{"compound": "ZnO (space group P6_3mc) doped with 8.8×10²⁰ cm⁻³ of Nb replacing 2.08% of the Zn atoms", "system": "periodic array of neutral dopants, at the undoped r2SCAN lattice, site symmetry m, no spin-orbit coupling", "method": "r2SCAN", "remark": "not checked against measurements; another form is close in energy, and other methods may prefer it", "mean energy of the lowest majority-spin Nb d level in the conduction band (above the valence band edge) [eV]": 1.99, "bottom of the lowest majority-spin Nb d level in the conduction band (above the valence band edge) [eV]": 1.98, "top of the lowest majority-spin Nb d level in the conduction band (above the valence band edge) [eV]": 2.00, "filling of the lowest majority-spin Nb d level in the conduction band [%]": 100, "share on Nb of the lowest majority-spin Nb d level in the conduction band [%]": 74}
{"compound": "InGaZnO4 (R3m) containing 3.1×10²¹ cm⁻³ of Nb_Ga defects (25% of Ga sites)", "system": "Ga/Zn layer-ordered crystal, periodic neutral dopants on Cs sites, pristine r2SCAN cell, no SOC", "method": "TASK on r2SCAN geometries", "remark": "not checked against measurements; another form is close in energy, and other methods may prefer it; its carriers are neither clearly free nor bound", "mean energy of the lowest majority-spin Nb d level in the conduction band (above the valence band edge) [eV]": 3.59, "bottom of the lowest majority-spin Nb d level in the conduction band (above the valence band edge) [eV]": 3.30, "top of the lowest majority-spin Nb d level in the conduction band (above the valence band edge) [eV]": 4.23, "filling of the lowest majority-spin Nb d level in the conduction band [%]": 88, "share on Nb of the lowest majority-spin Nb d level in the conduction band [%]": 71}
{"compound": "monoclinic β-Ga2O3 (C2/m) with 8.33% of the Ga atoms replaced by Nb (3.2×10²¹ cm⁻³)", "system": "dopants: neutral and periodic, site neighbors: 6 O, lattice: undoped r2SCAN, site symmetry: m, SOC: off", "method": "r2SCAN", "remark": "not checked against measurements; dopant states pin the Fermi level, so the carrier count is an estimate", "mean energy of the lowest majority-spin Nb d level in the conduction band (above the valence band edge) [eV]": 3.40, "bottom of the lowest majority-spin Nb d level in the conduction band (above the valence band edge) [eV]": 3.21, "top of the lowest majority-spin Nb d level in the conduction band (above the valence band edge) [eV]": 3.52, "filling of the lowest majority-spin Nb d level in the conduction band [%]": 100, "share on Nb of the lowest majority-spin Nb d level in the conduction band [%]": 81}
{"compound": "Nb-doped SnO2 (P42/mnm, 6.25% of Sn sites substituted, 1.7×10²¹ cm⁻³)", "system": "non-SOC calculation, ordered array of neutral impurities, host at its undoped r2SCAN lattice constants", "method": "LAK on r2SCAN geometries", "remark": "not checked against measurements; dopant states pin the Fermi level, so the carrier count is an estimate", "mean energy of the lowest majority-spin Nb d level in the conduction band (above the valence band edge) [eV]": 2.69, "bottom of the lowest majority-spin Nb d level in the conduction band (above the valence band edge) [eV]": 2.60, "top of the lowest majority-spin Nb d level in the conduction band (above the valence band edge) [eV]": 2.75, "filling of the lowest majority-spin Nb d level in the conduction band [%]": 93, "share on Nb of the lowest majority-spin Nb d level in the conduction band [%]": 76}
{"compound": "monoclinic β-Ga2O3 (C2/m) with 4.17% of the Ga atoms replaced by Nb (1.6×10²¹ cm⁻³)", "system": "dopants: neutral and periodic, site neighbors: 6 O, lattice: undoped r2SCAN, site symmetry: m, SOC: off", "method": "TASK on r2SCAN geometries", "remark": "not checked against measurements; dopant states pin the Fermi level, so the carrier count is an estimate", "mean energy of the lowest majority-spin Nb d level in the conduction band (above the valence band edge) [eV]": 4.51, "bottom of the lowest majority-spin Nb d level in the conduction band (above the valence band edge) [eV]": 4.46, "top of the lowest majority-spin Nb d level in the conduction band (above the valence band edge) [eV]": 4.55, "filling of the lowest majority-spin Nb d level in the conduction band [%]": 84, "share on Nb of the lowest majority-spin Nb d level in the conduction band [%]": 79}
{"compound": "InGaZnO4 (R3m) containing 1.4×10²¹ cm⁻³ of Nb_Ga defects (11.1% of Ga sites)", "system": "Ga/Zn layer-ordered crystal, periodic neutral dopants on Cs sites, pristine r2SCAN cell, no SOC", "method": "TASK on r2SCAN geometries", "remark": "not checked against measurements; another form is close in energy, and other methods may prefer it", "mean energy of the lowest majority-spin Nb d level in the conduction band (above the valence band edge) [eV]": 2.99, "bottom of the lowest majority-spin Nb d level in the conduction band (above the valence band edge) [eV]": 2.98, "top of the lowest majority-spin Nb d level in the conduction band (above the valence band edge) [eV]": 3.00, "filling of the lowest majority-spin Nb d level in the conduction band [%]": 100, "share on Nb of the lowest majority-spin Nb d level in the conduction band [%]": 77}